Within r2SCAN, the (110) face of zinc-blende magnesium selenide (#216) (16.8 Å thick film) is found to have a surface energy of 0.54 J/m2.
Within PBE, ruthenium-site manganese (Mn(Ru)) in tetragonal RuNiSi4 (#123) (1-in-4 replacement) is found to have a substitution energy of 0.59 eV.
The (001) face of arsenopyrite-type RuSbTe (#14) (6.1 Å thick film) was studied in PBEsol, where its surface energy equals 0.95 J/m2.
Within PBEsol, the (110) face of CsCl-type cobalt aluminide (8.0 Å thick film) is found to have a work function of 4.95 eV.